Computed values

1. NaBaHgSb (No. 216): HSEsol calculated band gap 1.2 eV
2. FrCsAgTlCl6 (No. 216): DFT (PBEsol) calculated band gap 0.0 eV
3. HfPdCu4 (No. 216): SOGGA11 calculated band gap 0.0 eV
4. K2NaH2F (No. 8), biaxial ε_∥ = +2.4%, (001) plane: DD-RSH-CAM calculated band gap 6.4 eV